{"compound": "Sr2MnO3F(100) surface", "space_group": "P4/nmm", "system": "9.5 Å film", "method": "r2SCAN", "remark": "not the ground state", "electronic DOS in a window of about ±0.2 eV centered on the Fermi energy [states/eV per atom]": 0.073, "DOS spin polarization near EF [%]": 100, "largest on-site spin moment [Bohr magnetons]": 3.390}
{"compound": "Ti10Sn7(10-10) surface", "space_group": "P-31m", "system": "14.1 Å film", "method": "HSE06", "electronic DOS in a window of about ±0.2 eV centered on the Fermi energy [states/eV per atom]": 0.657}
{"compound": "Ru2Si(100) surface", "space_group": "C2/m", "system": "19.4 Å film", "method": "MGGAC", "electronic DOS in a window of about ±0.2 eV centered on the Fermi energy [states/eV per atom]": 0.683}
{"compound": "La2Pd6P(0001) surface", "space_group": "R-3m", "system": "5.7 Å film", "method": "r2SCAN+SOC", "electronic DOS in a window of about ±0.2 eV centered on the Fermi energy [states/eV per atom]": 0.473}
{"compound": "Zr2TiIr2In3(010) surface", "space_group": "Amm2", "system": "6.4 Å film", "method": "HISS", "electronic DOS in a window of about ±0.2 eV centered on the Fermi energy [states/eV per atom]": 0.690}
{"compound": "YbHg2", "space_group": "P6/mmm", "method": "r2SCAN", "remark": "doubtful", "electronic DOS in a window of about ±0.2 eV centered on the Fermi energy [states/eV per atom]": 1.815, "avg. Fermi velocity vF [10⁵ m/s]": 1.771}
{"compound": "ZrTaAlC", "space_group": "P6_3mc", "method": "r2SCAN", "electronic DOS in a window of about ±0.2 eV centered on the Fermi energy [states/eV per atom]": 0.316}
{"compound": "Ru2PtAl3(101) surface", "space_group": "P4/mmm", "system": "8.6 Å film", "method": "r2SCAN+SOC", "electronic DOS in a window of about ±0.2 eV centered on the Fermi energy [states/eV per atom]": 0.513}
{"compound": "YScRuAg(110) surface", "space_group": "P4mm", "system": "7.0 Å film", "method": "HSE06", "electronic DOS in a window of about ±0.2 eV centered on the Fermi energy [states/eV per atom]": 0.587}
{"compound": "CoNi2Al2", "system": "(001) film, about 7 Å thick (on the ordered crystal's own axes)", "method": "TASK", "electronic DOS in a window of about ±0.2 eV centered on the Fermi energy [states/eV per atom]": 0.617}
{"compound": "RuRh", "system": "(10-11) film, about 9 Å thick ({20-21} on the underlying hexagonal axes), with Co for the outermost Rh", "method": "PBEsol", "electronic DOS in a window of about ±0.2 eV centered on the Fermi energy [states/eV per atom]": 1.316, "DOS spin polarization near EF [%]": -16.84, "largest on-site spin moment [Bohr magnetons]": 1.854}
{"compound": "Fe3Ga2", "space_group": "R-3m", "method": "PBEsol+SOC", "electronic DOS in a window of about ±0.2 eV centered on the Fermi energy [states/eV per atom]": 0.618, "largest on-site spin moment [Bohr magnetons]": 1.984, "maximum absolute local orbital moment [Bohr magnetons]": 0.059}